Formula; Space group; System; Theory; Remark; Interatomic separation r(P-As) for the 4 As atoms closest to P [Å]
cubic BAs; F-43m, cubic; P_B, zero net charge; DFT (PBEsol); rough, as its electronic state depends on the k-points; 2.35
zinc-blende GaAs; F-43m; P on Ga's site, neutral; DFT (PBEsol); from a small supercell, whose images affect the defect strongly; 2.48